{"formula": "Ti2NiB2", "sg": "P4/mbm", "case": "Cu at the Ni position, 1 in 8", "xc": "r2SCAN+rVV10", "substitution energy [eV]": 0.90}
{"formula": "(1 0 0)-oriented Cd3Hg2SeTe4 surface", "sg": "Imm2", "case": "4.6 Å film", "xc": "vdW-DF3-opt2", "remark": "doubtful: it includes the strain energy of another functional's geometry", "surface energy [J m⁻²]": 0.26}
{"formula": "In4AlP2Sb3", "sg": "C2", "xc": "PET-MAD-S 1.6 (machine-learned potential)", "ΔH_f [eV/atom]": -0.29}
{"formula": "CsFeS2O8", "sg": "P-3", "case": "N at the O position (2-fold site), 12.5% N", "xc": "N12-SX", "remark": "not the ground state", "computed width of the largest electronic gap close to E_F [eV]": 2.844, "computed energy gap between occupied and unoccupied states [eV]": 2.677, "total spin moment m_s of the cell [μ_B]": 4, "largest atomic spin magnetic moment [μ_B]": 2.754}